DFT results

[r2SCAN+rVV10] monoclinic Rb2Zn2Se2S [C2/m, monoclinic]: electron effective mass along [010] = 0.22 m0, electron effective mass along a = 0.24 m0, effective mass of electrons along the ab-plane normal = 0.31 m0
[r2SCAN] NaY2IrO6 [P21/c]: binding energy per atom relative to free atoms (SOC included) = 5.80 eV per atom
[r2SCAN] tetragonal MgCo2NiC [P4/mmm, tetragonal]: absorption cross section per unit volume of a small sphere in water from 400 to 700 nm = 21 μm²/μm³, absorption cross section per unit volume of a small sphere in water from 700 to 1350 nm = 3.8 μm²/μm³
[r2SCAN] SrHfGe2O7 [C2]: shear modulus G = 55.2 GPa, Young's modulus = 144 GPa, Poisson coefficient = 0.30, density = 5.73 g/cm^3, bulk modulus under hydrostatic loading = 116 GPa, AU = 1.3
[r2SCAN] tetragonal La4FeRu3As4O4 [P-42m, tetragonal]: La 5d PDOS at EF (states/eV/La atom) = 0.056, La 4f PDOS at EF (states/eV/La atom) = 0.015, Fe 3d PDOS at EF (states/eV/Fe atom) = 0.47, Ru 4d PDOS at EF (states/eV/Ru atom) = 0.40, As 4s PDOS at EF (states/eV/As atom) = 0.002, As 4p PDOS at EF (states/eV/As atom) = 0.11
[r2SCAN] orthorhombic Nb2Rh5Ga [Pbam, orthorhombic]: optical dielectric constant (real part, 633 nm) = 21, ε2 at 633 nm = 38
[r2SCAN] CoPdPt2 [R-3m]: absorption cross section per unit volume of a small sphere in water from 400 to 700 nm = 13 μm²/μm³, absorption cross section per unit volume of a small sphere in water from 700 to 1350 nm = 2.5 μm²/μm³
[HSE06] orthorhombic indium oxychloride (InOCl) [Pmmn, orthorhombic]: computed lowest direct bandgap = 4.28 eV, computed fundamental gap including spin–orbit effects = 4.01 eV
[r2SCAN] monoclinic La2CuZn2 [C2/m, monoclinic]: intraband plasma frequency = 2.80 eV, root-mean-square Fermi velocity = 3.09 ×10⁵ m/s, ρλ = 20.6 ×10⁻¹⁶ Ω m², lowest free-carrier plasma energy = 2.48 eV, max. plasma freq. = 3.01 eV, ρ × λ (best axis) = 17.5 ×10⁻¹⁶ Ω m²
[r2SCAN] orthorhombic YMoGe [Pnma, orthorhombic]: unscreened Drude ħω_p = 2.94 eV, minimum unscreened plasma energy over polarizations = 2.37 eV, lowest plasmon excitation energy = 16.97 eV, fraction of incident sunlight absorbed by an opaque specimen = 49 %, daylight transmittance of a 10 nm film = 22 %, width of the hyperbolic frequency range = 0.00 eV
[r2SCAN] monoclinic HfAuZn11 [C2/m, monoclinic]: interband part of Im ε(ω) at a photon energy of 3 eV = 25, interband part of Im ε(ω) at a photon energy of 5 eV = 5.3
[r2SCAN+rVV10] C7H7Br2N [P21/c]: average Bader volume per C atom = 9.5 Å³, average Bader volume per H atom = 6.3 Å³, average Bader volume per N atom = 16.0 Å³, average Bader volume per Br atom = 35.1 Å³
[r2SCAN] Mg2ZrTa3N6 [C2/m]: optical dielectric constant (real part, 633 nm) = -3.7, ε2 at 633 nm = 14
[r2SCAN] tetragonal Y2CuAl [P4/mmm, tetragonal]: avg. Bader charge (Y) = 1.45 e, avg. Bader charge (Cu) = -1.47 e, avg. Bader charge (Al) = -1.43 e
[r2SCAN] monoclinic MgAu3Zn [P21/m, monoclinic]: ρ × λ (worst axis) = 16.2 ×10⁻¹⁶ Ω m²
[r2SCAN] tetragonal Sc2TiN3 [I4/mmm, tetragonal]: lightness (L*) = 52, a* (CIELAB colour) = -8, b* coordinate in CIELAB colour space = -9, chroma C* = 13